DFT results

Within DFT-r2SCAN, PrPm5N6 (C2/m) is found to have a nearest neighbours (Pm–N) of 2.53 Å and a nearest neighbours (Pr–N) of 2.58 Å.
Within r²SCAN+rVV10, La4As3Se (Pmmm) is found to have a mean Bader basin volume (La) of 23.1 Å³, a mean Bader basin volume (As) of 35.5 Å³ and a mean Bader basin volume (Se) of 33.8 Å³.
Within DFT-r2SCAN, Zr2Ni2Sn (Cmmm) is found to have a nearest neighbours (Ni–Ni) of 2.45 Å, a nearest neighbours (Ni–Sn) of 2.58 Å and a nearest neighbours (Zr–Ni) of 2.70 Å.
Within DFT-r2SCAN, YSc3Zn8 (P3m1) is found to have an electrons per atom (filled shells, Y 4d) of 2.9, a band centre from the Fermi level (filled shells, Y 4d) of -2.06 eV, an electrons per atom (filled shells, Sc 3d) of 2.1, a band centre from the Fermi level (filled shells, Sc 3d) of -1.51 eV, an electrons per atom (filled shells, Zn 3d) of 9.9 and a band centre from the Fermi level (filled shells, Zn 3d) of -7.43 eV.
Within DFT-r2SCAN, Rh7B3 (P63mc) is found to have an absorption of a small sphere in water (400 to 700 nm) of 15 μm²/μm³ and an absorption of a small sphere in water (700 to 1350 nm) of 3.3 μm²/μm³.
LaSc2Te4 (Cmcm) was studied in DFT-HSE06, where its theoretical band gap equals 0.00 eV.
Within DFT-r2SCAN, MgBe2P2 (P-3m1) is found to have an electrons per atom (filled shells, P 3p) of 4.1 and a band centre from the valence band top (filled shells, P 3p) of -3.43 eV.
NdNiSn (Pnma) was studied in DFT-r2SCAN, where its electrons per atom (filled shells, Nd 5d) equals 2.3, its band centre from the Fermi level (filled shells, Nd 5d) equals -2.11 eV, its electrons per atom (filled shells, Ni 3d) equals 8.9, its band centre from the Fermi level (filled shells, Ni 3d) equals -1.53 eV, its electrons per atom (filled shells, Sn 5s) equals 1.4 and its band centre from the Fermi level (filled shells, Sn 5s) equals -7.61 eV.